First-principles data

reaction Al(C2H5)3Cl* + ScCp2* → Sc(C2H5)Cp2* + Al(C2H5)2Cl* on Al/Sc-terminated Al3Sc(111) / optB88-vdW//rev-vdW-DF2 (remark: the same calculation in rev-vdW-DF2 missed its lab check; close to its periodic image, so may depend on the cell's size; only an estimate, as no saddle converged) / activation barrier from reactants adsorbed at infinite separation: 0.66 eV
reaction Rh(hfac)(CO)2* + O* → Rh(CO)2* + CF3C(O)2CHC(CF3)O* on Rh(211), hfac: hexafluoroacetylacetonate / rev-vdW-DF2 (remark: this method missed its lab check; the path may rise further; the barrier may be too low, as DFT didn't follow the whole path; a much lower path may exist; only an estimate, as no saddle converged) / activation barrier from reactants adsorbed at infinite separation: 1.31 eV
the reaction Ir(EtCp)* + O* → Ir* + cyclo[C(CH2CH3)(O)CHCHCHCH]* on Ir(211) / RPBE//rev-vdW-DF2 (remark: the saddle is only one stage's, and another may be higher; DFT didn't follow the whole path) / activation barrier from reactants adsorbed at infinite separation: 3.28 eV
reaction Sc(Cp)* + H* → Sc* + CpH* on Sc/Si-terminated ScSi(010) (axes c < a < b) / rev-vdW-DF2 (remark: this method missed its lab check; the program warned about an electronic state; the saddle is only one stage's, and another may be higher; DFT didn't follow the whole path) / activation barrier from reactants adsorbed at infinite separation: 2.13 eV
reaction Ru(hfac)2* + O* → Ru(hfac)* + CF3C(O)2CHC(CF3)O* on Ru(0001), hfac: hexafluoroacetylacetonate / rev-vdW-DF2 (remark: this method missed its lab check; close to its periodic image, so may depend on the cell's size; only an estimate, as no saddle converged) / activation barrier from reactants adsorbed at infinite separation: 3.25 eV
reaction Mo(CH2CHCH2)Cp(CO)2* + H* → MoCp(CO)2* + CH3CHCH2* on Mo(110) / r2SCAN+rVV10//rev-vdW-DF2 (remark: the same calculation in rev-vdW-DF2 missed its lab check; only an estimate, as no saddle converged) / activation barrier from reactants adsorbed at infinite separation: 1.74 eV
reaction Co(EtCp)* + O* → Co* + cyclo[C(CH2CH3)(O)CHCHCHCH]* on Co(0001) / optB88-vdW//rev-vdW-DF2 (remark: the same calculation in rev-vdW-DF2 missed its lab check; a lower path, on which other bonds change too, may exist) / activation barrier from reactants adsorbed at infinite separation: 2.12 eV
NH3* + I* → NH2* + HI* step on the (100) surface of HfN with mixed Hf/N termination / r2SCAN+rVV10//rev-vdW-DF2 (remark: the same calculation in rev-vdW-DF2 missed its lab check; the program warned about an electronic state; a lower path, on which other bonds change too, may exist; freeing the products takes more than this barrier; a lower minimum lies just before the saddle; probably too high; only an estimate, as no saddle converged; a reactant or product has no intact minimum) / activation barrier from reactants adsorbed at infinite separation: 2.16 eV
reaction CH3O* + NH3* → CH3OH* + NH2* on N-terminated ε-TaN(10-11) / r2SCAN+rVV10//rev-vdW-DF2 (remark: the same calculation in rev-vdW-DF2 missed its lab check) / activation barrier from reactants adsorbed at infinite separation: 1.37 eV
reaction Si2H6* + Br* → SiH3SiH2* + HBr* on Si-terminated C54-TiSi2(111) precovered with 8.8 Br per nm², 1.36 nm² surface supercell / r2SCAN+rVV10//rev-vdW-DF2 (remark: the same calculation in rev-vdW-DF2 missed its lab check on clean surfaces' barriers; the surface itself rearranges; the layer has a lower arrangement that the search missed; the barrier may be too high, as the path starts above the reactants' lowest state; the layer rearranges into a lower form than its reference; the search may have missed a lower arrangement of the layer; may include a further rebuilding of the surface; the layer is metastable) / activation barrier from reactants adsorbed at infinite separation: 2.16 eV
Ta(CH3)3Cl2* + SiH3* -> Ta(CH3)3Cl* + SiH3Cl* on Si-terminated TaSi2 (10-12) / RPBE//rev-vdW-DF2 (remark: further bonds break past the saddle) / activation barrier from reactants adsorbed at infinite separation: 1.29 eV
surface reaction Al(CH3)3Cl(ads) + Rh(CO)2(ads) → Al(CH3)2Cl(ads) + Rh(CH3)(CO)2(ads) on Al/Rh-terminated RhAl(110) / optB88-vdW//rev-vdW-DF2 (remark: the same calculation in rev-vdW-DF2 missed its lab check; a pose with a barely broken bond is lower) / activation barrier from reactants adsorbed at infinite separation: 0.58 eV
surface reaction Ti(N(CH3)2)2Cl2(ads) + Al(C2H5)2(ads) → Ti(N(CH3)2)2Cl(ads) + Al(C2H5)2Cl(ads) on aluminum-terminated Al3Ti(110) / RPBE//rev-vdW-DF2 / activation barrier from reactants adsorbed at infinite separation: 0.74 eV
formation of RuCl3* and SiH3Cl* from RuCl4* and SiH3* on the Ru/Si-terminated (110) facet of CsCl-structured RuSi / rev-vdW-DF2 (remark: this method missed its lab check; the saddle is only one stage's, and another may be higher; DFT didn't follow the whole path) / activation barrier from reactants adsorbed at infinite separation: 0.59 eV
H2O* + I* → HI* + OH* step on the (100) surface of CoSi with mixed Co/Si termination / optB88-vdW//rev-vdW-DF2 (remark: the same calculation in rev-vdW-DF2 missed its lab check) / activation barrier from reactants adsorbed at infinite separation: 0.67 eV
surface reaction AlH2(ads) + NiCl2(ads) → AlH2Cl(ads) + NiCl(ads) on Al/Ni-terminated NiAl(110) / optB88-vdW//rev-vdW-DF2 (remark: the same calculation in rev-vdW-DF2 missed its lab check; the saddle is only one stage's, and another may be higher; DFT didn't follow the whole path) / activation barrier from reactants adsorbed at infinite separation: 0.15 eV
reaction Co(iPr-amd)* + H* → Co* + HiPr-amd* on Si-terminated CoSi2(111), HiPr-amd: N,N'-diisopropylacetamidine, iPr-amd: N,N'-diisopropylacetamidinate / optB88-vdW//rev-vdW-DF2 (remark: the same calculation in rev-vdW-DF2 missed its lab check; the saddle is only one stage's, and another may be higher; DFT didn't follow the whole path) / activation barrier from reactants adsorbed at infinite separation: 1.03 eV
NH3(a) + I(a) → NH2(a) + HI(a) step on the Si termination of TiSi(210) (axis lengths b < c < a) / RPBE//rev-vdW-DF2 (remark: a lower minimum lies just before the saddle) / activation barrier from reactants adsorbed at infinite separation: 1.65 eV
*WCl5 + *B → *WCl4 + *BCl on W(110) / rev-vdW-DF2 (remark: this method missed its lab check; the barrier may be far too high, as the path may not begin at the reactant's lowest pose; only an estimate, as no saddle converged) / activation barrier from reactants adsorbed at infinite separation: 0.50 eV
the reaction Mo(N(CH3)2)(NH)* + H* → Mo(NH)* + HN(CH3)2* on Mo/N-terminated β-Mo2N(001) / RPBE//rev-vdW-DF2 (remark: the saddle is only one stage's, and another may be higher; a much lower path may exist; DFT didn't follow the whole path) / activation barrier from reactants adsorbed at infinite separation: 1.77 eV
*CHCHCHCCHO + *O → *CHCHCHCCO + *OH on Cu(111) / r2SCAN+rVV10//rev-vdW-DF2 (remark: the same calculation in rev-vdW-DF2 missed its lab check) / activation barrier from reactants adsorbed at infinite separation: 1.37 eV
surface reaction Al(CH3CH(CH2)CH3)(ads) + H(ads) → Al(ads) + CH3CH(CH3)CH3(ads) on CoAl(110) with Al/Co termination / RPBE//rev-vdW-DF2 / activation barrier from reactants adsorbed at infinite separation: 2.03 eV
*CH3CH + *O → *CH2CH + *OH on Pt(111) / r2SCAN+rVV10//rev-vdW-DF2 (remark: the same calculation in rev-vdW-DF2 missed its lab check) / activation barrier from reactants adsorbed at infinite separation: 1.16 eV
surface reaction RhCl3(ads) + SiH3(ads) → RhCl2(ads) + SiH3Cl(ads) on the Si-terminated (011) surface of MnP-type RhSi (lattice parameters b < a < c) / r2SCAN+rVV10//rev-vdW-DF2 (remark: the same calculation in rev-vdW-DF2 missed its lab check; further bonds break past the saddle; the top lies below the separated reactants or products) / activation barrier from reactants adsorbed at infinite separation: 0.11 eV
H2_ads + Br_ads -> HBr_ads + H_ads on t-MoSi2(112) (Si-terminated) / r2SCAN+rVV10//rev-vdW-DF2 (remark: the same calculation in rev-vdW-DF2 missed its lab check) / activation barrier from reactants adsorbed at infinite separation: 1.00 eV
formation of Al(N(CH3)2)3Cl* and TaCl4* from Al(N(CH3)2)3* and TaCl5* on the Al termination of Al3Ta(110) / rev-vdW-DF2 (remark: this method missed its lab check) / activation barrier from reactants adsorbed at infinite separation: 1.23 eV
NbI5* + Si* → NbI4* + SiI* on Si-terminated NbSi2(10-12) / rev-vdW-DF2 (remark: this method missed its lab check; only an estimate, as no saddle converged) / activation barrier from reactants adsorbed at infinite separation: 0.60 eV
the reaction TiBr4* + Al* → TiBr3* + AlBr* on Al-terminated γ-TiAl(110) / r2SCAN+rVV10//rev-vdW-DF2 (remark: the same calculation in rev-vdW-DF2 missed its lab check; the slab's lower magnetic state isn't used) / activation barrier from reactants adsorbed at infinite separation: 0.11 eV